First-principles data

Within HSE06 on r2SCAN geometries, an O atom (bonded to 1 In and 2 Ga; 3.53 Å from the defect) at an O vacancy (charge +2; the missing O was bonded to 1 In and 2 Ga; nearest metals Ga at 1.7 Å, Ga at 2.1 Å, In at 2.8 Å, Zn at 3.0 Å and Ga at 3.4 Å) in amorphous In-Ga-Zn oxide (In:Ga:Zn = 1:4:1) (remark: such values missed their lab check; a learned potential made the glass) is found to have a quadrupole coupling C_Q of ¹⁷O of 4.57 MHz.